{"formula": "melt-quenched amorphous InGaZnO4 (quench rate 3 K/ps)", "case": "O atom (neighbours Zn at 1.87 Å (which has 3 O), In at 2.15 Å (5 O), In at 2.16 Å (4 O), Zn at 2.40 Å (5 O); 3.57 Å from the defect) at an O vacancy (charge +1; the missing O was bonded to 1 In, 1 Ga and 1 Zn; nearest metals In at 2.0 Å, Zn at 2.0 Å, Ga at 2.6 Å, Ga at 3.2 Å and In at 3.8 Å)", "xc": "LAK on r2SCAN geometries", "remark": "a learned potential made the glass; it may ionize in a larger cell; this form is never the stable one in HSE06", "net s spin on the atom (in its PAW sphere) [electrons]": 0.005, "net p spin on the atom (in its PAW sphere) [electrons]": 0.026}
{"formula": "pristine W(110)", "case": "reaction MoF6 → MoF5* + F* at a full inhibitor layer of 3-hexyne (bound by hexyne → C6H9* + ½ H2; 3.4 per nm²), 1.48 nm² cell, gas at 10 Pa", "xc": "transition-state theory on r2SCAN+rVV10", "remark": "not checked against measurements; a product has no bond to the surface, and might desorb; each molecule is taken to wait as the bound ion; from a constrained structure, not a true saddle; its electronic state is in doubt; the adsorbed precursor is ionized, so this holds only at about one per cell; the product can fall back, so it assumes a further step that takes 1 s; with estimated vibrations", "log10 of the net rate per site in s⁻¹, ignoring competing reactions (250 °C)": 0.5, "log10 of the net rate per site in s⁻¹, ignoring competing reactions (400 °C)": -2.1, "log10 of the net rate per site in s⁻¹, ignoring competing reactions (550 °C)": -4.0}
{"formula": "CH2CCH* → CH2C* + CH* on Cu(111)", "xc": "optB88-vdW//rev-vdW-DF2", "remark": "the same calculation in rev-vdW-DF2 missed its lab check", "activation barrier from the adsorbed reactant [eV]": 1.62}
{"formula": "gas-phase dissociative electron attachment e⁻ + HNsBu2 → CH3CH2CH(CH3)NH + CH3CHCH2CH3⁻", "case": "parent molecule: di-sec-butylamine", "xc": "B2GP-PLYP-D3(BJ)//ωB97X-D3(BJ)", "remark": "not checked against measurements", "thermochemical threshold energy at 0 K [eV]": 3.58}
{"formula": "monoclinic (P21/c) Hf0.5Zr0.5O2 with Lu on 12.5% of the cation sites and Ta on 12.5% of the cation sites", "case": "stress-free, one quasi-random Hf12Zr12Lu4Ta4O64 cell", "xc": "HSE06 on r2SCAN+rVV10 geometries", "remark": "not checked against measurements", "energy relative to the polar Pca21 phase [meV per formula unit]": -52.8}
{"formula": "wurtzite AlN(0001) capacitor with shorted WSi2(110) electrodes", "case": "8 cation planes thick, tetragonal WSi2 strained to fit the film, abrupt single-domain model, planes counted from the interface that the polarization points away from", "xc": "r2SCAN+rVV10", "remark": "not checked against measurements; an electrode reconstructed", "out-of-plane polar cation-anion offset in cation plane 7 [Å]": 0.59, "out-of-plane polar cation-anion offset in cation plane 8 [Å]": 0.62}
{"formula": "Y2Mo3Si4", "sg": "P21/c", "case": "r2SCAN structure, axes c < a < b", "xc": "LAK", "mean Fermi velocity [×10⁵ m/s]": 2.55}
{"formula": "O-covered Re(0001) (8.6 O atoms per nm² on the terrace)", "case": "etch step *ReO + *O → ReO2(g) (the Re is an adatom, and takes O from the terrace), 1.05 nm² cell", "xc": "r2SCAN+rVV10", "remark": "not checked against measurements; a structure isn't fully relaxed", "reverse barrier (from the adsorbed products) [eV]": 0.56}
{"formula": "a-In–Ga–Zn–O with cation ratio In:Ga:Zn = 1:3:2", "case": "O atom (bonded to 2 Ga and 1 Zn at 1.82 to 2.13 Å), defect-free, quenched sample 1", "xc": "LAK on r2SCAN geometries", "remark": "such values missed their lab check; a learned potential made the glass", "quadrupole coupling C_Q of ¹⁷O [MHz]": 4.54}
{"formula": "bond scission of adsorbed CH3N that gives CH2N* and H* on ruthenium (0001)", "xc": "harmonic transition-state theory on optB88-vdW//rev-vdW-DF2", "remark": "the same calculation in rev-vdW-DF2 missed its lab check on barriers", "log10 of the forward rate constant in s⁻¹ (200 °C)": 5.6, "log10 of the forward rate constant in s⁻¹ (300 °C)": 6.8, "log10 of the forward rate constant in s⁻¹ (400 °C)": 7.7, "log10 of the backward rate constant in s⁻¹ (300 °C, per site at unit coverages)": 6.7}
{"formula": "bare monoclinic HfO2(-111)", "case": "ordered monolayer of the sulfonic acid C8H18O3S (R-SO3H → RSO3* + H*, R = octyl, H* on a surface anion), 2.29 molecules per nm², 1 per cell", "xc": "r2SCAN+rVV10 on rev-vdW-DF2 geometries", "remark": "this kind of calculation missed its lab check; such changes were mostly too negative", "change in work function on coating (the step in the vacuum level, with no band bending) [eV]": -1.33}
{"formula": "aqueous-phase Si–Br bond breaking induced by the HF2⁻ ion in Si(SiH3)3–Br (model cluster for halogen-etched silicon)", "case": "3 further explicit waters, etchant at 1 mol/L, associative path", "xc": "LC-ωPBE-D3(BJ)/SMD//B3LYP-D4", "remark": "this method missed its lab check; the change with temperature is unreliable; rough, as its top isn't a saddle", "log10 of the Eyring rate per bond in s⁻¹ (80 °C, 1 mol/L of etchant)": 5.6}
{"formula": "the aqueous half-reaction [CeF3(H2O)5]⁺ + e⁻ ⇌ [CeF3(H2O)3] + 2 H2O", "xc": "r2SCAN-D4/SMD//B3LYP-D4 with 12 explicit outer waters", "remark": "the method's mean absolute error on like measurements is 0.30 V; Ce's f orbital was held fixed, which can move it by several kJ/mol", "standard reduction potential vs SHE [V]": 0.21}
{"formula": "gas-phase ion-pair dissociation e⁻ + YF2 → YF⁺ + F⁻ + e⁻", "xc": "B2GP-PLYP-D3(BJ)//ωB97X-D3(BJ)", "remark": "not checked against measurements", "thermochemical threshold energy at 0 K [eV]": 9.49}
{"formula": "cubic carbon", "sg": "Fd-3m", "case": "carbon self-interstitial (C(i)), charge -1, spin 1/2, about C2v symmetry, nucleus: C with 3 C at 1.30 to 1.41 Å, part of the defect and with the most spin", "xc": "HSE06", "isotropic ¹³C hyperfine coupling a [MHz]": 83.2, "axial ¹³C hyperfine coupling b (A∥ = a + 2b) [MHz]": 78.0, "net spin on the atom (in its Voronoi cell) [electrons]": 0.658, "net s spin on the atom (in its PAW sphere) [electrons]": 0.026, "net p spin on the atom (in its PAW sphere) [electrons]": 0.422}
{"formula": "transfer of one H atom from adsorbed cyclo[CH2CH2CH2CHCH] to the surface, giving cyclo[CH2CH2CHCHCH]*, on the silicon-terminated (111) facet of CoSi2", "xc": "harmonic transition-state theory on rev-vdW-DF2", "remark": "this method missed its lab check on barriers", "log10 of the forward rate constant in s⁻¹ (200 °C)": 7.3, "log10 of the forward rate constant in s⁻¹ (300 °C)": 8.4, "log10 of the forward rate constant in s⁻¹ (400 °C)": 9.2, "log10 of the backward rate constant in s⁻¹ (300 °C, per site at unit coverages)": 7.8, "log10 of the reaction probability per collision from the gas (300 °C)": -3.3}